Simulation summary

compound	symmetry	theory	ε_2^inter(0.5 eV)	ε_2^inter(0.75 eV)	ε_2^inter(1 eV)	ε_2^inter(1.25 eV)	ε_2^inter(1.5 eV)	ε_2^inter(2 eV)
YNiIr₂Si₂	#74	DFT-r2SCAN	32	37	32	22	20	17